Crystal & Space group & System & Theory & Remark & Result \\
\hline
Pd2AuSnSb & P3m1, trigonal & neutral Au on the Sb site, supercell of 30 atoms & r2SCAN+SOC & - & mean density of states in a window of roughly ±0.4 eV centred on E_F 0.340 states/eV per atom \\
TaNbMoMn & P4mm & (110) surface, 11.0 Å film & DFT-HSE06 & doubtful: the cells may be in different spin or electronic states, so their differences needn't come from the stated change & vacuum work function 4.6 eV \\
Hf2Fe7 & C2/m, monoclinic & neutral interstitial O atom, supercell of 36 atoms & r2SCAN+rVV10 & - & mean density of states in a window of roughly ±0.4 eV centred on E_F 0.562 states/eV per atom; electron spin polarization in an energy window around E_F -23.35 %; net magnetic moment of the simulation cell (spin only) 63.09 μB; largest single-site spin moment (m_max) 2.741 μB \\
InGaLu2O6 & C2/m & - & DFT-HSE06 & - & calculated band-gap energy 4.6 eV \\
Au2SnBi & P-6m2, hexagonal & (11-20) facet, 4.5 Å slab & BLYP & - & mean density of states in a window of roughly ±0.2 eV centred on E_F 0.442 states/eV per atom \\
ZrTaNb4N6 & P3m1, trigonal & neutral Nb vacancy defect (site 2 of 4), 48-atom host supercell, chemical potentials taken from the elemental phases & DFT-r2SCAN & - & defect formation enthalpy ΔH_f 2.3 eV \\
Ag5Se4 & I4/m, tetragonal & Cu substituting for Ag (6-fold site), 1/15 substitution & DFT-r2SCAN & - & energy of substitution -0.2 eV \\
AuCuInSn3 & P3m1, trigonal & - & DFT-HSE06 & - & mean density of states in a window of roughly ±0.4 eV centred on E_F 0.339 states/eV per atom \\
BeCdPb2As4 & I-42m, tetragonal & - & DFT-PBEsol & - & volume 26 Å^3/atom \\
HfSc2Pt2Ag3 & Amm2 & - & DFT-HSE06 & - & calculated band-gap energy 0.0 eV \\
CsMo3S3 & P63/m, hexagonal & (0001) facet, 8.8 Å slab & HISS+SOC & doubtful: the gap is so narrow that the bands may be crossed or inverted & calculated band-gap energy 0.1 eV \\
Mg2La2Sb2N & I4/mmm, tetragonal & - & DFT-PBEsol & - & c33 142.8 GPa; c44 24.68 GPa; Poisson's ratio (Hill) 0.248; longitudinal sound velocity v_l (polycrystalline) 4.472 km s⁻¹; speed of sound (shear waves, polycrystal) 2.588 km s⁻¹; Debye temperature from elastic wave velocities 299.0 K \\
AuAgCuIn & P3m1, trigonal & (11-20) facet, 4.5 Å slab & DFT-HSE06 & - & calculated band-gap energy 0.0 eV \\
V9Te5Se3 & P1, triclinic & - & MACE-MPA-0 (machine-learned potential) & - & E_f -0.4 eV per atom \\
Zr4NiGe & I422, tetragonal & - & PET-OMat-S (machine-learned potential) & without LO-TO splitting & highest phonon wavenumber at q = 0 (without LO–TO splitting) 243 cm⁻¹ \\
Ti4CoCu3 & I4mm, tetragonal & (100) facet, 10.7 Å slab & DFT (LDA) & doubtful: it includes the strain energy of another functional's geometry & surface energy σ 2.0 J m-2 \\
GaAlPSb & Cm, monoclinic & (010) facet, 8.2 Å slab & DFT-HSE06 & - & calculated smallest direct gap 1.795 eV \\
Mg3Zn4Se7 & R3m, rhombohedral & neutral Zn vacancy defect (site 3 of 4), supercell of 42 atoms & DFT-r2SCAN & - & mean outward NN displacement Δr around the defect -0.061 angstrom; maximum atomic displacement in the host lattice 0.106 angstrom \\
V4InC2Sb & P-6m2, hexagonal & Zr substituting for vanadium (site 2 of 2), 1/16 substitution & DFT-r2SCAN & - & energy of substitution -0.5 eV \\
PtPdIn & C2/m & - & r2SCAN+SOC & - & mean density of states in a window of roughly ±0.4 eV centred on E_F 0.360 states/eV per atom \\
Mg2CdS2Se & Cmc21, orthorhombic & - & MACE-MPA-0+D3(BJ) (machine-learned potential) & - & E_f -1.2 eV per atom \\
TaNb2Mo3 & Cmmm, orthorhombic & (010) facet, 6.9 Å slab & r2SCAN+rVV10 & - & mean density of states in a window of roughly ±0.2 eV centred on E_F 0.930 states/eV per atom \\
FrCdCl3 & Pm-3m & neutral Fr vacancy, 40-atom cell & r2SCAN+D3(BJ) & doubtful & net magnetic moment of the simulation cell (spin only) 1 μB \\
Mn6AlGa & P4/mmm, tetragonal & - & DFT-PBEsol & doubtful: the cell and its end members may not have kept one structure & excess enthalpy over a mechanical mixture of Pm-3m Mn3Ga and Pm-3m Mn3Al -19.79 meV/atom \\
Fe2NiAs & I-4 & (110) surface, 12.9 Å film & DFT-PBEsol & - & surface energy σ 1.2 J m-2 \\
Zr2TiNb2N5 & I4mm, tetragonal & (110) facet, 8.8 Å slab & DFT-PBEsol & - & mean density of states in a window of roughly ±0.2 eV centred on E_F 0.372 states/eV per atom \\
orthorhombic YInO3 & - & (001) facet, 10.9 Å slab & r2SCAN+D3(BJ) & - & surface energy σ 1.7 J m-2 \\
Ti2VGe2 & P4/mbm, tetragonal & neutral Ge on the vanadium site, supercell of 30 atoms & DFT (LDA) & - & mean density of states in a window of roughly ±0.4 eV centred on E_F 0.644 states/eV per atom \\
La2Zn5Sn & P21/m, monoclinic & Y substituting for La (15-fold site), 1/8 substitution & DFT-PBEsol & - & mean density of states in a window of roughly ±0.4 eV centred on E_F 0.468 states/eV per atom \\
Nb4Mo3Cr & P4/mmm & - & DFT-HSE06 & doubtful: it includes the strain energy of another functional's geometry & E_f 0.0 eV per atom \\
layered perovskite K2NiF4 & - & (001) facet, 13.0 Å slab & DFT-r2SCAN & not the ground state & valence band maximum below the vacuum level 4.4 eV \\
InTeS & Cmcm, orthorhombic & Bi substituting for Te, 1/12 substitution & DFT-PBEsol & - & mean density of states in a window of roughly ±0.4 eV centred on E_F 0.213 states/eV per atom \\